Relaxed structures from a DFT study of an extra N atom in amorphous Ti35Si22N43

They can include metastable forms, forms that only their symmetry keeps from distorting, and reference structures, such as a clean host or a free molecule. Many lattices were held, and may come from another functional. Learned potentials proposed many of the starting structures, and made any amorphous part.

A cell of the glass with one added N atom (51 N, 26 Si and 40 Ti atoms), relaxed in r2SCAN:
117
Lattice="10.9218 0.0246 -0.2011 0.0218 11.1882 -0.069 -0.2009 -0.0712 10.9122" pbc="T T T"
Ti 9.948 9.007 -0.193
Ti 9.33 5.041 -0.141
N 9.47 7.15 -0.089
Si 8.058 0.639 0.12
Ti 10.258 2.116 0.25
N 0.992 9.637 0.286
Ti 6.986 9.528 0.39
N 4.588 1.077 0.453
N 6.593 7.517 0.479
Ti 4.271 10.146 0.679
Ti 3.205 6.224 0.84
Ti 6.056 5.514 0.866
N 3.446 8.307 0.915
Si 1.108 0.032 1.035
N 9.024 3.4 1.032
N 1.232 6.871 1.161
N 6.088 3.395 1.288
Si 1.756 8.498 1.351
N 3.086 3.079 1.588
Ti 8.291 7.361 1.614
Ti 6.228 1.153 1.694
N 9.184 9.266 1.741
N 10.757 0.634 1.842
Si 3.6 1.451 1.834
N 5.837 10.277 1.925
N 2.59 0.061 2.001
Si 1.397 3.219 1.985
Si 0.007 5.882 1.968
Ti 8.985 0.014 2.193
N 4.345 5.76 2.339
N 7.452 5.639 2.446
Ti 7.738 3.694 2.525
Ti 4.75 3.805 2.859
N 0.77 4.622 2.859
N 10.139 6.982 2.935
N 1.15 9.075 2.909
Si 10.383 8.74 2.96
N 7.719 1.339 3.149
N 4.655 1.675 3.196
N 6.994 8.093 3.409
Si 5.928 9.459 3.419
N 1.26 2.284 3.57
Ti 0.616 0.395 3.918
Si 7.056 6.437 3.917
Ti 2.765 10.139 3.884
N 9.352 3.399 3.96
Ti 4.196 6.894 4.008
N 4.359 8.901 3.962
Si 0.169 3.606 4.145
N 6.452 3.559 4.195
Si 8.814 1.811 4.394
Ti 6.153 1.562 4.536
N 9.667 8.825 4.571
Si 9.846 7.045 4.687
N 10.014 0.677 4.84
Ti 3.011 2.054 4.762
N 3.526 4.036 4.771
N 6.55 10.473 4.774
N 5.681 6.067 4.888
N 8.346 6.283 5.082
Ti 7.663 8.829 5.282
N 1.271 10.049 5.298
N 3.728 0.222 5.371
N 2.96 6.697 5.483
Ti 5.374 4.203 5.669
N 7.939 1.897 5.907
Ti 8.366 4.095 5.858
N 0.233 6.733 5.878
Ti 4.829 9.7 5.907
Si 2.893 5.043 6.018
Ti 1.675 8.183 6.115
Ti 10.427 10.145 6.058
N 1.879 2.055 6.34
N 5.21 2.252 6.271
N 5.93 8.178 6.344
Si 0.636 3.278 6.403
Ti 2.075 0.132 6.695
Ti 7.538 11.146 6.74
Si 4.473 0.878 6.93
Ti 9.825 1.565 6.854
Ti 7.065 6.543 6.86
N 1.504 4.662 7.025
N 6.834 4.512 7.115
Ti 4.326 7.096 7.166
N 4.055 5.017 7.337
Si 0.47 6.038 7.43
Si 8.596 8.594 7.542
N 5.712 10.975 7.472
Ti 6.793 2.592 7.59
N 0.245 0.269 7.773
Si 3.223 9.352 7.943
Si 9.263 5.605 8.09
Ti 6.045 9.073 8.296
Si -0.096 8.443 8.382
N 5.779 6.96 8.602
Si 9.573 3.344 8.665
Si 2.179 7.408 8.731
Ti 5.61 4.875 8.776
Si 3.269 0.982 8.903
Ti 0.971 1.969 8.913
Si 8.473 1.262 8.951
Ti 2.664 4.633 8.959
N 5.65 2.76 9.239
Si 8.172 10.095 9.239
Ti 1.203 10.414 9.182
N 2.844 2.678 9.265
Ti 5.65 0.512 9.646
Ti 7.534 6.956 9.681
Ti 0.25 6.495 10.121
N 5.131 9.674 10.052
N 7.149 5.034 10.19
Ti 4.72 7.648 10.269
Si 0.535 4.047 10.422
N 4.178 5.17 10.397
N 0.739 0.854 10.493
Ti 7.184 3.068 10.619
Ti 4.358 3.064 10.73

A cell of the glass after its guest was taken out (50 N, 26 Si and 40 Ti atoms), relaxed in r2SCAN:
116
Lattice="10.9218 0.0246 -0.2011 0.0218 11.1882 -0.069 -0.2009 -0.0712 10.9122" pbc="T T T"
Ti 9.929 9.006 -0.174
Ti 9.315 5.053 -0.123
N 9.465 7.156 -0.062
Si 8.088 0.641 0.087
Ti 10.331 2.139 0.29
N 0.97 9.625 0.305
N 4.579 1.064 0.425
Ti 6.984 9.547 0.358
N 6.57 7.526 0.489
Ti 4.272 10.134 0.684
Ti 3.203 6.236 0.825
Ti 6.055 5.519 0.87
N 3.438 8.308 0.907
N 9.014 3.394 1.026
Si 1.099 0.018 1.052
N 1.238 6.861 1.169
N 6.083 3.387 1.266
Si 1.751 8.492 1.363
N 3.063 3.058 1.607
Ti 8.267 7.371 1.629
Ti 6.236 1.14 1.677
Si 3.593 1.43 1.803
N 9.21 9.27 1.778
N 10.774 0.642 1.877
N 5.847 10.257 1.917
N 2.589 0.045 2.001
Si 1.372 3.171 2.034
Si 0.01 5.869 1.966
Ti 8.99 0.027 2.192
N 4.369 5.761 2.316
Ti 7.737 3.677 2.494
N 7.464 5.629 2.451
Ti 4.716 3.792 2.83
N 0.77 4.611 2.865
N 1.16 9.056 2.928
N 10.152 6.951 2.95
Si 10.4 8.704 2.977
N 7.729 1.361 3.125
N 4.639 1.616 3.176
N 7.011 8.073 3.425
Si 5.947 9.448 3.416
N 1.261 2.303 3.687
Si 7.096 6.41 3.939
Ti 2.772 10.146 3.908
Ti 0.629 0.395 3.964
N 9.369 3.407 4.044
Ti 4.246 6.9 3.983
N 4.37 8.904 3.955
N 6.391 3.51 4.119
Si 0.172 3.645 4.178
Si 8.794 1.816 4.401
Ti 6.134 1.525 4.508
N 3.651 4.003 4.634
N 9.703 8.773 4.596
Ti 3.12 1.99 4.67
Si 9.884 7.001 4.712
N 9.976 0.627 4.795
N 6.574 10.474 4.764
N 5.718 6.056 4.912
N 8.382 6.253 5.111
Ti 7.679 8.823 5.291
N 1.29 10.062 5.315
N 3.745 0.2 5.386
N 2.968 6.678 5.398
Ti 5.41 4.18 5.614
Si 2.864 4.974 5.836
N 8.01 1.906 5.942
N 0.266 6.663 5.928
Ti 4.838 9.716 5.899
Ti 8.588 4.131 6.059
Ti 1.667 8.164 6.101
Ti 10.436 10.087 6.065
N 5.224 2.243 6.233
N 5.933 8.184 6.336
Si 0.867 3.871 6.381
Ti 1.969 0.304 6.688
Ti 10.069 1.57 6.735
Ti 7.57 11.144 6.741
N 1.167 2.213 6.808
Si 4.444 0.896 6.911
Ti 7.045 6.543 6.854
N 6.851 4.497 7.087
Ti 4.294 7.05 7.119
N 3.938 4.976 7.277
Si 0.379 5.88 7.481
N 5.73 11.025 7.463
Ti 6.808 2.575 7.577
Si 8.611 8.553 7.553
N 0.165 0.14 7.86
Si 3.213 9.372 7.922
Si 9.183 5.684 8.182
Ti 6.032 9.075 8.277
Si -0.05 8.417 8.359
Si 9.506 3.351 8.615
N 5.754 6.947 8.585
Si 2.178 7.397 8.684
Ti 5.622 4.862 8.763
Si 3.245 1.008 8.881
Si 8.535 1.233 8.894
Ti 0.982 2.048 8.929
Ti 2.685 4.696 8.973
N 5.651 2.744 9.218
Si 8.175 10.09 9.218
Ti 1.194 10.45 9.203
N 2.844 2.71 9.278
Ti 5.626 0.518 9.647
Ti 7.506 6.975 9.692
N 5.114 9.681 10.037
Ti 0.249 6.522 10.121
N 7.121 5.035 10.188
Si 0.481 4.091 10.344
Ti 4.708 7.651 10.253
N 4.158 5.143 10.377
N 0.734 0.854 10.517
Ti 7.193 3.059 10.575
Ti 4.36 3.05 10.694

A cell of the glass with one added N atom (51 N, 26 Si and 40 Ti atoms), relaxed in r2SCAN:
117
Lattice="11.4651 0.0231 -0.1139 0.0274 11.0748 -0.0716 -0.1102 -0.068 10.8842" pbc="T T T"
Ti 4.013 6.81 -0.084
N 7.241 4.991 0.032
N 1.69 0.335 0.062
N 4.078 3.109 0.072
Si 6.595 6.634 0.149
Si 7.406 2.081 0.165
N 7.107 9.826 0.186
Ti 10.738 8.044 0.513
N 4.654 0.172 0.61
Ti 2.673 4.339 0.696
Ti 2.945 1.562 0.863
Ti 5.602 4.188 0.864
Si 6.359 0.101 1.025
N 3.687 8.482 0.986
Ti 0.371 10.477 1.042
Si 9.527 2.224 1.121
Ti 8.166 8.414 1.161
Ti 8.751 5.178 1.34
N 9.758 9.97 1.35
N 1.468 2.882 1.496
N 3.971 5.683 1.682
Ti 0.041 4.236 1.932
N 9.507 6.993 1.914
Ti 2.147 7.58 2.017
N 0.49 8.607 2.139
Ti 3.658 10.138 2.144
Ti 5.302 7.393 2.228
N 9.132 1.406 2.72
N 6.4 0.112 2.785
N 3.128 1.041 2.752
N 0.746 5.922 2.849
N 7.177 8.311 2.816
Si 9.949 10.956 2.796
N 5.342 3.507 2.872
N 0.186 0.157 3.104
N 8.138 4.714 3.134
Ti 1.269 1.854 3.204
Si 4.394 4.943 3.19
Ti 10.902 7.335 3.31
Ti 4.917 1.588 3.369
Ti 9.342 3.171 3.513
N 4.768 9.107 3.467
Si 6.411 9.629 3.517
N 11.281 3.413 3.655
Ti 8.141 6.643 3.679
Ti 1.165 9.626 3.753
N 5.479 6.102 3.872
N 2.511 7.323 4.023
N 3.012 4.522 4.052
N 9.152 10.315 4.12
Si 1.838 5.745 4.182
Ti 6.7 3.903 4.318
Ti 7.785 0.697 4.392
Si 3.52 8.525 4.575
N 8.049 2.598 4.897
N 9.678 6.748 4.946
N 2.797 10.067 4.857
N 4.299 1.443 5.216
N 0.028 8.771 5.175
N 6.794 10.053 5.159
N 1.596 2.339 5.379
Si 0.359 3.57 5.382
N 7.249 7.335 5.383
Ti 8.558 8.983 5.423
Ti 4.818 10.527 5.405
Si 5.627 6.853 5.455
Ti 3.465 3.209 5.564
N 0.981 5.267 5.676
N 5.483 3.703 5.859
N 4.518 8.126 5.888
Ti 2.514 0.659 6.078
Ti 11.244 7.139 6.17
Si 11.248 9.867 6.449
N 10.65 3.252 6.455
Ti 8.461 6.361 6.607
Ti 8.682 2.672 6.722
Ti 5.555 1.881 6.804
Si 5.099 5.071 6.779
N 1.046 10.953 6.96
Si 9.33 0.118 7.142
N 3.411 4.783 7.092
Si 1.901 5.518 7.211
Ti 6.998 10.317 7.174
N 8.281 4.538 7.32
Ti 11.374 1.574 7.374
N 1.837 7.189 7.44
N 8.217 8.471 7.561
N 10.071 6.527 7.782
Ti 3.91 8.297 7.778
N 11.206 8.771 7.839
Si 4.528 10.958 7.916
Ti 10.23 4.558 8.014
Si 3.278 2.014 8.14
N 0.857 4.754 8.393
N 5.768 4.96 8.363
Si 9.666 8.098 8.444
N 5.528 9.603 8.607
Si 7.321 1.358 8.668
Si 1.178 8.068 8.778
Si 5.493 6.634 8.876
Ti 2.004 10.995 8.899
Si 1.397 3.119 8.988
Si 10.744 -0.02 9.235
Si 9.548 2.144 9.23
Ti 7.39 3.981 9.157
Ti 4.04 4.228 9.214
N 2.535 9.055 9.157
Ti 7.051 8.534 9.358
Ti 4.998 1.609 10.008
N 2.646 5.493 10.028
Si 0.864 5.527 10.056
N 0.513 7.236 10.15
N 9.144 8.433 10.061
Ti 4.231 9.593 10.207
Si 10.228 4.236 10.464
Ti 8.862 10.696 10.582
Ti 0.186 1.969 10.825

A cell of the glass with one added N atom (51 N, 26 Si and 40 Ti atoms), relaxed in r2SCAN:
117
Lattice="11.0478 -0.1079 -0.0498 -0.1122 11.6351 0.0535 -0.0484 0.055 11.3222" pbc="T T T"
N 3.269 6.154 0.016
Si 8.105 5.792 0.054
N 8.738 0.76 0.21
N 3.939 10.218 0.181
Ti 5.893 3.276 0.484
N 8.191 7.487 0.472
Si 6.675 8.444 0.52
N 4.038 3.646 0.595
Si 10.821 4.673 0.696
N 5.184 1.227 0.959
Ti 3.265 1.923 1.016
N 9.117 4.806 1.111
Si 3.539 5.118 1.36
Si 0.346 6.953 1.365
Ti 9.831 8.816 1.351
Ti 9.607 0.572 1.878
Si 1.244 3.383 1.858
N 3.454 8.246 2.009
N 2.117 10.996 2.027
N 6.175 8.492 2.128
Ti 3.929 10.201 2.183
N 4.802 5.82 2.305
N 10.456 10.461 2.323
N 6.483 3.384 2.421
N 2.31 4.703 2.528
Ti 9.172 6.41 2.591
Si 4.873 7.509 2.623
Ti 1.636 8.707 2.63
Ti 5.437 1.618 2.822
N 9.754 2.276 2.828
N 8.24 -0.056 2.973
Ti 8.468 3.815 2.989
N 3.603 1.915 3.129
Si 0.781 11.371 3.099
Si 5.919 4.863 3.171
N 7.354 5.816 3.282
N 9.084 8.267 3.269
N 5.13 11.234 3.335
Si 0.317 1.974 3.648
Ti 0.868 5.731 3.699
Si 6.735 11.333 3.928
Ti 7.145 7.982 3.977
Ti 9.13 10.111 4.007
Ti 2.549 3.309 4.095
N 1.45 7.483 4.233
N 9.907 5.624 4.258
N 5.132 7.76 4.326
N 3.06 9.833 4.287
Ti 3.443 0.4 4.487
N 6.752 1.283 4.54
Ti 8.835 1.56 4.521
N 7.098 9.897 4.785
N 8.444 3.396 5.013
Ti 4.999 9.742 5.032
Ti 3.268 7.793 5.119
Si 1.513 10.25 5.078
Ti 7.967 5.3 5.176
Ti 9.695 7.598 5.165
N 1.257 4.306 5.294
Si 4.881 4.552 5.377
N 3.919 5.973 5.764
Si 5.752 1.357 5.933
N 7.759 7.279 5.863
N 9.665 9.584 5.919
N 4.715 11.53 5.996
Ti 10.658 5.015 6.091
Si 1.031 7.381 6.104
Ti 0.78 2.53 6.217
Ti 5.656 7.076 6.313
Si 3.725 2.614 6.426
Si 9.612 11.409 6.361
N 4.221 8.831 6.575
Ti 7.786 9.121 6.714
Ti 2.458 5.311 6.806
Si 1.47 0.08 6.931
Ti 8.496 3.036 7.045
N 6.944 1.44 7.205
N 10.54 3.371 7.22
Si 6.451 4.686 7.271
Ti 0.093 9.393 7.275
Ti 8.335 6.438 7.749
Ti 4.499 10.62 7.671
Si 7.531 11.554 7.745
N 6.413 10.212 7.822
Ti 3.3 7.869 8.018
Si -0.079 6.896 8.116
N 5.257 7.199 8.29
Ti 5.612 2.397 8.492
N 2.914 5.884 8.646
N 8.118 8.276 8.585
N 5.409 4.364 8.695
Si 2.166 10.164 8.73
Ti 2.886 1.041 8.945
Ti 10.221 4.383 8.983
N 4.73 0.515 9.062
Ti 6.244 8.631 9.119
N 8.191 0.201 9.253
N 8.941 2.971 9.283
Ti 7.364 4.231 9.517
N 8.767 5.756 9.751
Ti 4.737 5.979 9.777
Ti 9.471 7.828 9.928
Si -0.131 10.167 9.932
Si 8.21 1.688 10.11
Ti 1.68 6.039 10.121
N 6.616 2.382 10.249
N 0.396 4.586 10.482
Si 8.194 10.919 10.745
N 2.438 1.154 10.783
N 5.445 7.776 10.791
N 9.424 9.77 10.851
Ti 5.14 11.55 10.912
Si 1.035 8.445 10.978
N 6.714 10.098 11.048
N 6.531 5.076 11.161
Ti 3.556 8.245 11.248
Ti 1.995 10.935 11.322
